{"formula": "YSc2In2N5", "sg": "No. 8", "xc": "PBEsol", "electron effective mass [electron masses]": 0.46}
{"formula": "Mg2Cd4SeSTe4", "sg": "C2", "xc": "MS1", "electron effective mass [electron masses]": 0.11}
{"formula": "OsIn3", "sg": "No. 136", "xc": "HSE06", "electron effective mass [electron masses]": 0.51}
{"formula": "PbMgSnSe3", "sg": "No. 44", "xc": "PBEsol", "remark": "doubtful: the gap is so narrow that the bands may be inverted", "electron effective mass [electron masses]": 0.18}
{"formula": "K2NaNbO8", "sg": "I-42m", "xc": "PBEsol", "electron effective mass [electron masses]": 2.98}
{"formula": "TlMgGaI2Br4", "sg": "C2", "xc": "LDA", "electron effective mass [electron masses]": 0.63}
{"formula": "ScPO4", "sg": "P2/c", "xc": "LDA", "electron effective mass [electron masses]": 1.21}
{"formula": "Zn2C3", "sg": "No. 12", "xc": "HSE06", "electron effective mass [electron masses]": 1.03}
{"formula": "AgCuHgSnS4", "sg": "No. 82", "xc": "HSE06", "electron effective mass [electron masses]": 0.12}
{"formula": "SrMgZn2F8", "sg": "Cmmm", "xc": "PBEsol", "electron effective mass [electron masses]": 0.51}
{"formula": "Li2YLuS4", "sg": "No. 119", "xc": "LDA (VWN)", "electron effective mass [electron masses]": 0.36}
{"formula": "Ba2PtSe", "sg": "No. 166", "xc": "r²SCAN", "electron effective mass [electron masses]": 0.35}
{"formula": "Pb2Zn3S2Se3", "sg": "No. 160", "xc": "WC", "electron effective mass [electron masses]": 0.56}
{"formula": "Mg3ZnSi2S8", "sg": "No. 166", "xc": "r²SCAN", "electron effective mass [electron masses]": 0.24}
{"formula": "CaAl2S4 (calcium thioaluminate)", "sg": "No. 97", "xc": "PBEsol+SOC", "electron effective mass [electron masses]": 0.48}
{"formula": "ZnIn3PTe3Se", "sg": "No. 1", "xc": "r²SCAN", "electron effective mass [electron masses]": 0.12}
{"formula": "LiRbK2OI2", "sg": "No. 107", "xc": "LDA", "electron effective mass [electron masses]": 0.32}
{"formula": "GaAl2SbAs2", "sg": "No. 44", "xc": "r²SCAN", "electron effective mass [electron masses]": 0.36}
{"formula": "Sr6SnO8", "sg": "No. 225", "xc": "mBJ", "electron effective mass [electron masses]": 0.54}
{"formula": "KICl2 (potassium iododichloride)", "sg": "No. 194", "xc": "PBEsol", "electron effective mass [electron masses]": 0.84}
{"formula": "AgPbP", "sg": "No. 160", "xc": "mBJ", "electron effective mass [electron masses]": 0.11}
{"formula": "Ag2LiAsSe4", "sg": "No. 82", "xc": "r²SCAN", "electron effective mass [electron masses]": 0.16}
{"formula": "Al2CO (aluminium monoxycarbide)", "sg": "No. 115", "xc": "PBEsol", "electron effective mass [electron masses]": 0.26}
{"formula": "KRb3Sr4BiAs3", "sg": "No. 107", "xc": "PBEsol", "electron effective mass [electron masses]": 0.20}
{"formula": "KMgCuS2", "sg": "No. 13", "xc": "MS-B86bl", "electron effective mass [electron masses]": 0.93}
{"formula": "BiInF4", "sg": "C2/c", "xc": "HSE03+SOC", "remark": "doubtful", "electron effective mass [electron masses]": 0.66}
{"formula": "SrCaPCl", "sg": "No. 156", "xc": "mTASK", "electron effective mass [electron masses]": 0.73}
{"formula": "In2VAsO8", "sg": "Amm2", "xc": "r²SCAN", "electron effective mass [electron masses]": 0.44}
{"formula": "Ga2I3Br", "sg": "No. 5", "xc": "r2SCAN+D3(BJ)", "remark": "doubtful: it relaxed to a cell whose proportions differ from the given one's by over 8%", "electron effective mass [electron masses]": 0.38}
{"formula": "Zn3PI3", "sg": "No. 6", "xc": "MS-PBEl", "electron effective mass [electron masses]": 0.19}
{"formula": "Rb2TeO2F4", "sg": "No. 87", "xc": "MS-PBEl", "electron effective mass [electron masses]": 1.11}
{"formula": "InBNP", "sg": "No. 160", "xc": "r²SCAN", "remark": "doubtful: the gap is so narrow that the bands may be inverted", "electron effective mass [electron masses]": 0.15}